Formula & Symmetry & Method & Result \\
\hline
Sc$_2$Cu$_5$Al$_5$ & Pmmm, no. 47 & r²SCAN & Sc 3d electron count per atom (filled states) 1.8; scandium 3d band centre (filled states only, Fermi level at zero) -1.84 eV; Cu 3d electron count per atom (filled states) 9.7; copper 3d band centre (filled states only, Fermi level at zero) -3.79 eV; Al 3p electron count per atom (filled states) 2.7; aluminum 3p band centre (filled states only, Fermi level at zero) -3.61 eV \\
C$_{14}$H$_8$Fe$_2$N$_2$O$_8$Se$_2$ & P2$_1$, no. 4 & r²SCAN+rVV10 & N 2p electron count per atom (filled states) 2.4; N 2p-band center vs. VBM (occupied states) -6.71 eV; H 1s electron count per atom (filled states) 0.7; H 1s-band center vs. VBM (occupied states) -6.42 eV; Fe 3d electron count per atom (filled states) 6.9; Fe 3d-band center vs. VBM (occupied states) -2.13 eV \\
ScTi$_2$Ir$_2$ & Cmcm, no. 63 & r²SCAN & net spin magnetisation including spin-orbit coupling 0.40 μB per formula unit \\
Na$_2$TmYTe$_4$ & P2/m, no. 10 & r²SCAN+rVV10 & electron DOS effective mass 1.1 m₀; effective density of states at the conduction band edge at 300 K 2.8e+19 per cm³; gap to the next-higher conduction band 0.01 eV; hole eff. mass 0.53 m₀; density-of-states mass m$_d$* for holes 1.0 m₀; N$_v$ at 300 K 2.7e+19 per cm³ \\
Sc$_2$Ni$_{12}$P$_7$ & P$\bar{6}$, no. 174 & r²SCAN & single-crystal elastic constant C11 309 GPa; single-crystal elastic constant C12 156 GPa; single-crystal elastic constant C13 137 GPa; single-crystal elastic constant C33 279 GPa; single-crystal elastic constant C44 69.9 GPa \\
tin(IV) selenide (SnSe$_2$) & R$\bar{3}$m, no. 166 & r²SCAN+rVV10 & EFG V$_{zz}$ (Sn) 0.092 ×10²¹ V/m²; asymmetry parameter η of the Sn EFG tensor 0.00; EFG V$_{zz}$ (Se) -8.68 ×10²¹ V/m²; asymmetry parameter η of the Se EFG tensor 0.00 \\
Na$_3$MnCr$_3$Se$_8$ & R$\bar{3}$m, no. 166 & r²SCAN & enthalpy of formation -1.0 eV per atom \\
CrMnRhZn & F$\bar{4}$3m, no. 216 & r²SCAN & ε$_1$ at 633 nm -0.87; absorptive part ε$_2$ of the complex permittivity for 633 nm light 18 \\
CaCo$_2$SiP & I4mm, no. 107 & r²SCAN & average Bader volume per Ca atom 12.0 Å³; average Bader volume per Co atom 13.0 Å³; average Bader volume per Si atom 15.3 Å³; average Bader volume per P atom 18.2 Å³ \\
Zr$_2$AlC & R$\bar{3}$m, no. 166 & r²SCAN & EFG V$_{zz}$ (Zr) 4.53 ×10²¹ V/m²; asymmetry parameter η of the Zr EFG tensor 0.00; abs(C$_Q$) for Zr 19.3 MHz; max. NQR freq. (Zr) 5.78 MHz; EFG V$_{zz}$ (Al) -5.64 ×10²¹ V/m²; asymmetry parameter η of the Al EFG tensor 0.00 \\
TiTeSe & P2$_1$/m, no. 11 & HSE & calculated electronic band gap E$_g$ with SOC included 0.00 eV \\
LaCuMgS$_3$ & P2$_1$/m, no. 11 & r²SCAN & electron DOS effective mass 0.66 m₀; effective density of states at the conduction band edge at 300 K 1.3e+19 per cm³; gap to the next-higher conduction band 0.36 eV; hole eff. mass 1.7 m₀; density-of-states mass m$_d$* for holes 3.6 m₀; N$_v$ at 300 K 1.7e+20 per cm³ \\
C$_{11}$H$_6$AgNO$_4$ & P$\bar{1}$, no. 2 & r²SCAN+rVV10 & ratio of bulk modulus to shear modulus 2.61; speed of sound (longitudinal) 3.72 km s⁻¹; transverse elastic wave velocity v$_t$ 1.87 km s⁻¹; average sound velocity 2.10 km s⁻¹; Debye temperature θ$_D$ 292 K; glass limit of κ$_{lat}$ 0.91 W/(m K) \\
EuAg$_2$SiSe$_4$ & I222, no. 23 & r²SCAN+rVV10 & b-axis hole mass m$_h$,b 35 m₀; hole effective mass along a 46 m₀ \\
GdThPd$_2$ & Amm2, no. 38 & r²SCAN & EFG V$_{zz}$ (Gd) -3.85 ×10²¹ V/m²; asymmetry parameter η of the Gd EFG tensor 0.07; abs(C$_Q$) for Gd 118 MHz; max. NQR freq. (Gd) 59.2 MHz; EFG V$_{zz}$ (Th) -9.36 ×10²¹ V/m²; asymmetry parameter η of the Th EFG tensor 0.66 \\
LaRh$_2$In & P4/mmm, no. 123 & r²SCAN & wavelength of the reflectance dip 460 nm; reflectance at the dip 41 % \\
HfAs2 & Pnma & r²SCAN & EFG V$_{zz}$ (Hf) -6.13 ×10²¹ V/m²; asymmetry parameter η of the Hf EFG tensor 0.34; abs(C$_Q$) for Hf 499 MHz; max. NQR freq. (Hf) 106 MHz \\
KTb2CuS4 & Cmcm & r²SCAN & abs(C$_Q$) for Cu 13.1 MHz; max. NQR freq. (Cu) 7.40 MHz \\
Cs4SrCd3F12 & Im-3m & HSE & calculated electronic band gap E$_g$ with SOC included 6.03 eV \\
CaZr$_3$N$_4$ & P6$_3$/mmc, no. 194 & r²SCAN & interband contribution to ε$_2$ at 0.5 eV 10; interband contribution to ε$_2$ at 0.75 eV 3.6; interband contribution to ε$_2$ at 1 eV 27; interband contribution to ε$_2$ at 1.25 eV 19; interband contribution to ε$_2$ at 1.5 eV 14; interband contribution to ε$_2$ at 2 eV 1.9 \\
C15H11ClLiN3O4 & P-1 & r²SCAN+rVV10 & hole effective mass m$_h$* at 12° from the b* axis 4.5 m₀; effective mass of holes in a direction inclined at 4° to [101] 9.1 m₀ \\
Th₆IrCl₁₅ & Im3̄m & r²SCAN+rVV10 & Th 6d electron count per atom (filled states) 2.2; Th 6d-band center vs. VBM (occupied states) -3.95 eV; Th 5f electron count per atom (filled states) 0.5; Th 5f-band center vs. VBM (occupied states) -3.61 eV; Ir 5d electron count per atom (filled states) 7.5; Ir 5d-band center vs. VBM (occupied states) -3.46 eV \\
IrAu$_3$Zn$_4$ & P4/mmm, no. 123 & r²SCAN & mean imaginary part of the interband dielectric function from 800 to 2500 nm 43 \\
LiTlTc$_2$O$_8$ & C2/m, no. 12 & r²SCAN & E$_{hull}$ 10 meV atom⁻¹; E$_{coh}$ 4.86 eV per atom; theoretical density 4.44 g/cm^3; DFT+SOC formation energy -1.602 eV per atom \\